Simulation summary

Crystal & Space group & System & Method & Outer atoms move out from slab middle (S) [Å] \\
\hline
orthorhombic barium neodymium tin sulfide BaNdSn2S6(010) & Pmc2_1 & top layer S, then S and Ba & r2SCAN & -0.09 \\